amorphous InGaZnO4 with one O atom replaced by F, at an O site originally bonded to Ga at 1.93 Å, Zn at 1.95 Å, Ga at 1.97 Å
functional: DD-PBE0
remark: a learned potential made the glass; not checked against measurements; one site in one model; includes a lasting rearrangement of the glass
transition level ε(+/-) measured down from the CBM: -0.61 eV